Calculated properties

We ran rev-vdW-DF2 on the band of the bend of CH bonded to two C (mixed with the C-C stretch of CH bonded to two C; bend of CH bonded to two C and Cu; the 4th highest in wavenumber of 8 such; one mode per cell) at the reacting site after the step aniline → NHPh* + H* (aniline dissociates at a bond to H) on bare Cu(111) (0.9 nm² cell) (remark: not checked against measurements; the product may have lower forms) and found that its infrared intensity (per cell, field normal to the surface) is 0.1 km/mol.
When a cluster of 3 Nb atoms on a MoS2 monolayer (lowest form found, unreacted with the surface) is calculated with rev-vdW-DF2 (remark: the same calculation in r2SCAN+rVV10 missed its lab check; rests on an intact structure that is metastable against reacting with the surface; the program warned about an electronic state), the binding energy per atom against free atoms (positive if bound) is 4.74 eV.
When B substituting for one Si atom at a depth of 4.5 Å in Si-terminated CoSi2(111) is calculated with RPBE on rescaled rev-vdW-DF2 geometries (remark: the same calculation in rev-vdW-DF2 missed its lab check on pure metals; the thin clean slab is slightly more stable with its upper planes slid; a whole plane shifted sideways, so it may depend on the slab's size; reference state: a whole plane shifted sideways, so it may depend on the slab's size), the segregation energy (from the like site 6.1 Å deep, negative if this site is favored) is -0.06 eV.
We ran harmonic transition-state theory on rev-vdW-DF2 on *BH2N(C(CH3)(NCH3))(CH3) → *BHN(C(CH3)(NCH3))(CH3) + *H over Rh(111) (remark: this method missed its lab check on barriers) and found that its log10 of the forward rate constant in s⁻¹ (200 °C) is 13.0, its log10 of the forward rate constant in s⁻¹ (300 °C) is 13.1, its log10 of the forward rate constant in s⁻¹ (400 °C) is 13.1, its log10 of the backward rate constant in s⁻¹ (300 °C, per site at unit coverages) is 11.3 and its log10 of the reaction probability per collision from the gas (300 °C) is 0.0.
When the electron-induced ionization and fragmentation of an isolated Ga(O2CH) molecule into atomic gallium and a rearranged O2CH⁺ ion (2 outgoing electrons) is calculated with B2GP-PLYP-D3(BJ)//ωB97X-D3(BJ) (remark: not checked against measurements), the thermochemical threshold energy at 0 K is 12.30 eV.
We ran transition-state theory on optB88-vdW//r2SCAN+rVV10 on the reaction O-H* + RuCp2 → O-Ru(C5H5)* + CpH (RuCp2 = bis(cyclopentadienyl)ruthenium) at a full inhibitor layer of bis(dimethylamino)dimethylsilane (bound by SiMe2(NMe2)2 + H* → SiC4H12N* + C2H7N; 2.1 per nm²), less one molecule per cell, on amorphous SiO2 film surface with an areal OH density of 4.1/nm² (1.45 nm² cell, gas at 10 Pa) (remark: not checked against measurements; one patch of a glass that a learned potential made; the reference layer relaxed to a lower form; the slab has a lower form; with estimated vibrations) and found that its log10 of the net rate per site in s⁻¹, ignoring competing reactions (150 °C) is -16.5, its log10 of the net rate per site in s⁻¹, ignoring competing reactions (250 °C) is -13.4 and its log10 of the net rate per site in s⁻¹, ignoring competing reactions (350 °C) is -11.4.
We ran PBE0-D3(BJ)//ωB97X-D3(BJ) on the gas-phase dissociative electron attachment e⁻ + InH2(iPr) → InH2 + iPr⁻ (remark: not checked against measurements) and found that its thermochemical threshold energy at 0 K is 2.56 eV.
We ran DFT-PBEsol on Li randomly substituted for Al in AlLi (space group Fd-3m, cubic) (6.2 per 100 lattice sites, or 12% of the Al sites) and found that its density is 1.65 g/cm³ and its volume change from the perfect crystal with as many sites (uncertain by 0.5 points or more) is -0.3 %.